Simulation summary

Within r²SCAN+rVV10, the band of the symmetric Si-O stretch of O bonded to C and Si (mixed with the motion of the slab's own bonds; the lower in wavenumber of 2 such; one mode per cell) at the reacting site after the step N-H* + Si(nPr)(OMe)3 → N-Si(nPr)(OMe)2* + MeOH on β-Si3N4(0001) with 6.0 NH2 and 6.0 NH per nm² (1.5 nm² cell) (remark: not checked against measurements; the product may have lower forms; less sure, as it couples to atoms that were held) is found to have an infrared intensity (per cell, field normal to the surface) of 3.9 km/mol. Within r²SCAN+rVV10, interstitial Ru (Ru_i) in ordered GeSe0.75S0.25 (P-1) (an ordered alloy) (remark: this charge state isn't settled) is found to have a distance from the Ru atom to its nearest neighbour, Ge (charge 0) of 2.35 Å. Within transition-state theory on r²SCAN+rVV10, one Kr atom in amorphous phase of HfAl2O5 (at one cell's bottleneck, in a ring of 4 Al, 2 Hf and 6 O atoms, centred 1.54 Å from the nearest atom of the undisturbed glass, closest contact Kr to O 2.54 Å) (remark: not checked against measurements; a learned potential made the glass; bonds of the glass change; a lower path may be missing; uncertain by an order of magnitude or more; a real film may be far more permeable) is found to have a log10 of the permeability in mol/(m s Pa) (that cell's, dilute gas, 25 °C) of -111.7, a log10 of the permeability in mol/(m s Pa) (that cell's, dilute gas, 200 °C) of -75.8 and a log10 of the permeability in mol/(m s Pa) (that cell's, dilute gas, 400 °C) of -57.6. wurtzite GaN with In on 16.7% of the cation sites ((0001) film at -1% biaxial strain, one quasi-random Ga40In8N48 cell) was studied in r²SCAN+rVV10, where its mean Bader charge of Ga equals 1.67 e. Within HSE06 ΔSCF on r²SCAN+rVV10 geometries, a Si atom (bonded to 2 H and 2 N) of intact adsorbed SiH2(NHtBu)2 on fluorinated (-111) face of monoclinic-phase HfO2 carrying 18.3 fluorine atoms per square nanometer (coverage 0.76 per nm²) (remark: its lab check passed, but had no case like this; the surface is metastable, as it has a lower form; a bond of the surface opens) is found to have a core-level Si 2p3/2 binding energy (from the vacuum level of the adsorbate-free surface, calibrated to one measured line) of 106.96 eV. the aqueous-phase reaction of F⁻ with the hafnium silicate model cluster SiF3–OHf(OH)3 that breaks the Si–O bond (3 further explicit waters, etchant at 1 mol/L, associative path) was studied in r²SCAN-D4/SMD//B3LYP-D4 (remark: this method missed its lab check; includes the metal's uptake of water; the metal may hold too few waters; forms with a further bridge, which can be much lower, were left out), where its Gibbs energy of the reactant complex relative to the separated reactants (25 °C) equals -46.8 kJ/mol, its Gibbs energy of the first transition state relative to the separated reactants (Si-F forms, 25 °C) equals -37.9 kJ/mol, its Gibbs energy of the first intermediate relative to the separated reactants (adduct, 25 °C) equals -58.8 kJ/mol, its Gibbs energy of the second transition state relative to the separated reactants (2 H transfers, 25 °C) equals -28.3 kJ/mol, its Gibbs energy of the second intermediate relative to the separated reactants (adduct, 25 °C) equals -39.4 kJ/mol and its Gibbs energy of the third transition state relative to the separated reactants (Si-O forms and H transfer, 25 °C) equals -20.5 kJ/mol. Ga on Al's site next to Ge on Al's site in α-Al2O3 (R-3c) (charge 0, spin 1/2, about C3 symmetry, nucleus: Ga with 6 O at 1.90 to 2.05 Å, part of the defect, 2.79 Å from the atom with the most spin) was studied in hybrid DFT (HSE06) (remark: this charge is never the stable one; the isotropic part lacks core polarization), where its isotropic ⁶⁹Ga hyperfine coupling a equals -9.23 MHz and its axial ⁶⁹Ga hyperfine coupling b (A∥ = a + 2b) equals 0.53 MHz. Within ωB97X-D3(BJ), the transition state of the gas-phase protolysis TiCp(OH)Cl2 + H2O → TiCp(OH)2Cl + HCl (singlet path) is found to have a Ti-Cl distance (breaking bond) of 3.24 Å, a Ti-Cl Mayer bond order (breaking bond) of 0.26, a H-O distance (breaking bond) of 1.07 Å, a H-O Mayer bond order (breaking bond) of 0.66, a Ti-O distance (forming bond) of 2.04 Å and a Ti-O Mayer bond order (forming bond) of 0.63.